Simulation summary

PBEsol+SOC run on orthorhombic BaAg2SiSe2Te2 (Fmm2, #42), (110) facet, 7.3 Å thick (remark: doubtful: it includes the strain energy of another functional's geometry) finished: surface energy γ = 0.25 J m⁻²
GFN1-xTB (tight binding) run on triclinic SnSi5C2Ge4 (P1, #1) finished: DOS within ~0.4 eV of EF = 0.258 states/eV per atom